{"compound": "Se-substituted β-Ga₂O₃ (C2/m, Se on O sites, Se/(Se+O) = 2.78 at.%, 1.6×10²¹ cm⁻³)", "system": "periodic array of neutral dopants, site beside 3 Ga (1 of them tetrahedral), at the undoped r2SCAN lattice, no spin-orbit coupling", "method": "HSE06 on r²SCAN geometries", "remark": "not checked against measurements", "theoretical mean energy of the second-lowest impurity band in the gap (above the valence band edge) [eV]": 1.07, "theoretical bottom of the second-lowest impurity band in the gap (above the valence band edge) [eV]": 0.87, "theoretical top of the second-lowest impurity band in the gap (above the valence band edge) [eV]": 1.20, "filling of the second-lowest impurity band in the gap [%]": 100, "share on Se of the second-lowest impurity band in the gap [%]": 40, "share on Se's neighbors of the second-lowest impurity band in the gap [%]": 9}
{"compound": "4H-SiC (P63mc) with Te on 6.25% of the C sites (3.0×10²¹ cm⁻³)", "system": "periodic array of neutral dopants, site beside 4 Si (hexagonal), at the undoped r2SCAN lattice, site symmetry 3m, no spin-orbit coupling", "method": "HSE06 on r²SCAN geometries", "remark": "not checked against measurements; another form is close in energy, and other methods may prefer it; the valence band edge is ill-defined", "theoretical mean energy of the second-lowest impurity band in the gap (above the valence band edge) [eV]": 1.25, "theoretical bottom of the second-lowest impurity band in the gap (above the valence band edge) [eV]": 0.89, "theoretical top of the second-lowest impurity band in the gap (above the valence band edge) [eV]": 1.75, "filling of the second-lowest impurity band in the gap [%]": 100, "share on Te of the second-lowest impurity band in the gap [%]": 18, "share on Te's neighbors of the second-lowest impurity band in the gap [%]": 32}